First-principles data

## monoclinic ZrNiSi3 (space group #10)
AM05 results
density of states within about 0.2 eV of the Fermi level: 0.198 states/eV per atom

## YReNi4 (space group F-43m)
BEEF-vdW results
magnetic moment: 0.66 μB/atom

## monoclinic K7In5Sb4O16 (space group #3)
DFT-r2SCAN results
volume: 17.6 Å³/atom

## 6R-TaSe2 (space group R3m), at 3 GPa
HSE06+D3(BJ) results
density of states within about 0.2 eV of the Fermi level: 0.413 states/eV per atom

## MgZnO2 (space group P3m1)
DFT (LDA) results
formation energy: -2.19 eV/atom

## hexagonal V3Nb3Ge2Si (space group #189), ferromagnetic configuration
AM05 results
magnetic moment: 0.32 μB/atom

## rhombohedral Hf2NbMo3 (space group #166), +1% biaxial strain parallel to (0001)
DFT-r2SCAN results
strain normal to the (0001) plane: -0.913 %

## cubic Mg6Si2NF (space group #225), (111) plane strained biaxially by +1.6%, remaining dimensions unchanged
TPSS results
energy relative to the unstrained cell: 3.974 meV/atom
mean in-plane stress, positive in tension: 2.552 GPa